{"compound": "ordered Sc0.625Al0.375N", "space_group": "R-3m", "method": "PBEsol", "elastic tensor component C13 [GPa]": 96.82, "elastic tensor component C33 [GPa]": 490.2, "elastic tensor component C44 [GPa]": 145.8, "Hill-averaged Poisson ratio": 0.218}
{"compound": "ordered In0.2Ga0.4Al0.4P", "space_group": "I-4m2", "method": "PBEsol", "elastic tensor component C13 [GPa]": 61.29, "elastic tensor component C33 [GPa]": 122.8, "elastic tensor component C44 [GPa]": 57.29, "Hill-averaged Poisson ratio": 0.269, "theoretical Vickers hardness (H_v, empirical model) [GPa]": 6.747}
{"compound": "Pt5Ni3", "space_group": "P4/mmm", "method": "PBEsol", "elastic tensor component C13 [GPa]": 209.3, "elastic tensor component C33 [GPa]": 312.2, "elastic tensor component C44 [GPa]": 128.2, "highest spin magnetic moment among all atomic sites [μ_B]": 0.779, "Hill-averaged Poisson ratio": 0.330}
{"compound": "Fe6Pt3PdNi2", "space_group": "P4/mmm", "method": "PBEsol", "elastic tensor component C13 [GPa]": 160.3, "elastic tensor component C33 [GPa]": 322.8, "elastic tensor component C44 [GPa]": 131.7, "highest spin magnetic moment among all atomic sites [μ_B]": 2.877, "Hill-averaged Poisson ratio": 0.288}
{"compound": "Mn2AlO6", "space_group": "P-31m", "method": "PBEsol", "elastic tensor component C13 [GPa]": 142.8, "elastic tensor component C33 [GPa]": 315.6, "elastic tensor component C44 [GPa]": 129.6, "highest spin magnetic moment among all atomic sites [μ_B]": 2.174, "Hill-averaged Poisson ratio": 0.267, "longitudinal sound velocity v_l (polycrystalline) [km s⁻¹]": 8.909}
{"compound": "Ti3CrCN3", "space_group": "R3m", "method": "PBEsol", "elastic tensor component C13 [GPa]": 166.1, "elastic tensor component C33 [GPa]": 490.9, "elastic tensor component C44 [GPa]": 215.4, "highest spin magnetic moment among all atomic sites [μ_B]": 1.984, "Hill-averaged Poisson ratio": 0.219}
{"compound": "ordered CdSn0.5Si0.5P2", "space_group": "I-4", "method": "PBEsol", "elastic tensor component C13 [GPa]": 58.95, "elastic tensor component C33 [GPa]": 97.34, "elastic tensor component C44 [GPa]": 46.23, "Hill-averaged Poisson ratio": 0.297, "longitudinal sound velocity v_l (polycrystalline) [km s⁻¹]": 5.138, "v_t (polycrystal) [km s⁻¹]": 2.763}
{"compound": "Al2ScSi", "space_group": "I-4m2", "method": "PBEsol", "elastic tensor component C13 [GPa]": 43.89, "elastic tensor component C33 [GPa]": 200.0, "elastic tensor component C44 [GPa]": 83.95, "Hill-averaged Poisson ratio": 0.183, "longitudinal sound velocity v_l (polycrystalline) [km s⁻¹]": 7.868, "v_t (polycrystal) [km s⁻¹]": 4.902}
{"compound": "NbPo2H", "space_group": "R3m", "method": "rVV10", "elastic tensor component C13 [GPa]": 16.19, "elastic tensor component C33 [GPa]": 49.52, "elastic tensor component C44 [GPa]": 11.43, "Hill-averaged Poisson ratio": 0.276}
{"compound": "Co4CaAs2", "space_group": "P4_2/mnm", "method": "PBEsol", "elastic tensor component C13 [GPa]": 119.8, "elastic tensor component C33 [GPa]": 304.6, "elastic tensor component C44 [GPa]": 96.98, "highest spin magnetic moment among all atomic sites [μ_B]": 0.294, "Hill-averaged Poisson ratio": 0.276, "longitudinal sound velocity v_l (polycrystalline) [km s⁻¹]": 6.087}
{"compound": "Bi2PbS4", "space_group": "R-3m", "method": "rVV10", "elastic tensor component C13 [GPa]": 26.24, "elastic tensor component C33 [GPa]": 48.27, "elastic tensor component C44 [GPa]": 25.09, "Hill-averaged Poisson ratio": 0.258}
{"compound": "CuKTe", "space_group": "P-6m2", "method": "PBEsol", "elastic tensor component C13 [GPa]": 9.69, "elastic tensor component C33 [GPa]": 38.84, "elastic tensor component C44 [GPa]": 12.37, "Hill-averaged Poisson ratio": 0.249, "longitudinal sound velocity v_l (polycrystalline) [km s⁻¹]": 3.640, "v_t (polycrystal) [km s⁻¹]": 2.103}
{"compound": "AlCr5", "space_group": "P4/mmm", "method": "PBEsol", "remark": "doubtful", "elastic tensor component C13 [GPa]": 109.6, "elastic tensor component C33 [GPa]": 326.4, "elastic tensor component C44 [GPa]": 113.1, "highest spin magnetic moment among all atomic sites [μ_B]": 1.416, "Hill-averaged Poisson ratio": 0.234, "longitudinal sound velocity v_l (polycrystalline) [km s⁻¹]": 7.207}
{"compound": "Sr2TeH2", "space_group": "I4/mmm", "method": "PBEsol", "elastic tensor component C13 [GPa]": 23.24, "elastic tensor component C33 [GPa]": 53.56, "elastic tensor component C44 [GPa]": 22.58, "Hill-averaged Poisson ratio": 0.246, "longitudinal sound velocity v_l (polycrystalline) [km s⁻¹]": 3.906, "v_t (polycrystal) [km s⁻¹]": 2.267}
{"compound": "Ga2Sr3O6", "space_group": "I4/mmm", "method": "PBEsol", "elastic tensor component C13 [GPa]": 64.41, "elastic tensor component C33 [GPa]": 215.6, "elastic tensor component C44 [GPa]": 58.60, "Hill-averaged Poisson ratio": 0.298}
{"compound": "Fe5Co4", "space_group": "I4/mmm", "method": "PBEsol", "elastic tensor component C13 [GPa]": 176.6, "elastic tensor component C33 [GPa]": 303.0, "elastic tensor component C44 [GPa]": 147.1, "highest spin magnetic moment among all atomic sites [μ_B]": 2.706, "Hill-averaged Poisson ratio": 0.291, "longitudinal sound velocity v_l (polycrystalline) [km s⁻¹]": 6.450}